First-principles data

We ran r²SCAN on a Ga atom (bonded to 4 O; 3.10 Å from the defect) at interstitial H (charge +1; as a hydroxyl; nearest metals Ga at 2.2 Å, Zn at 2.3 Å, Zn at 2.4 Å, In at 3.1 Å and Ga at 3.1 Å) in low-density amorphous structure of InGaZnO4 at 4.75 grams per cubic centimetre (remark: such values missed their lab check; a learned potential made the glass; includes a lasting rearrangement of the glass; the sign means little, as η is near 1) and found that its ⁷¹Ga quadrupolar coupling constant C_Q is 14.5 MHz and its asymmetry η_Q of the quadrupole coupling tensor is 0.95.